Computed values

C<sub>4</sub>H<sub>10</sub>ClNO<sub>2</sub> (P2<sub>1</sub>/c, no. 14) by r2SCAN+rVV10 -> calculated minimum direct energy gap 5.22 eV